Simulation summary

compound  space group  system  functional  remark  result
Pd2Rh7La3  R-3m  -  r2SCAN  -  magnetization M 0.00 Bohr magnetons per atom
InCuSr2O3S  P4/nmm  -  r2SCAN  -  bulk modulus B 93 GPa
AgBaLi3  P21/m  compare: mixture  LDA against the same mixture relaxed again  -  ΔE_LDA vs. competing-phase mixture 18 meV/atom
Cu3POSe3  Cm  -  HSE06  -  computed min. direct gap 1.74 eV; computed E_gap with SO coupling 1.39 eV; ρ_calc 5.09 g/cm^3; energy above the convex hull of competing phases 95 meV/atom
Co4ThLa  F-43m  spin-paired calculation  r2SCAN  -  computed bandgap 0.00 eV
(011)-oriented Zn2PtCa surface  Pnma  -  r2SCAN  on (011), C next to Ca and Zn, H to Pt  r²SCAN co-adsorption energy of adjacent CH4 fragments -0.06 eV
Au5Pd4  I4/mmm  -  r2SCAN  -  bulk modulus B 169 GPa
Rh14Mg5B10  Fmmm  -  r2SCAN  -  magnetization M 0.00 Bohr magnetons per atom
Ga2GeS  I-42d  -  HSE06  -  computed min. direct gap 1.65 eV
14H-SiC  P3m1  interstitial Li atom  the study of a defect (r2SCAN, against HSE06's band edges)  -  E_f(defect) at EF = (EV + EC)/2 for the most favorable chemical potentials 1.16 eV; formation energy of the interstitial with the Fermi level at midgap, referenced to the pure element 0.99 eV
(100)-oriented AlSiCN surface  Pmc21  -  r2SCAN  -  surface energy 2.64 J/m2
MoRuP  Pnma  (210) surface  r2SCAN  -  work function Φ 4.55 eV